Computed values

## tetragonal InCu4La2Ge3 (P-4m2, No. 115)
r2SCAN results
occupation n_5s per In atom: 1.2
normalized first moment of the occupied In 5s projected density of states about EF: -5.82 eV
occupation n_5p per In atom: 2.2
normalized first moment of the occupied In 5p projected density of states about EF: -3.22 eV
occupation n_4s per Ge atom: 1.4
normalized first moment of the occupied Ge 4s projected density of states about EF: -8.67 eV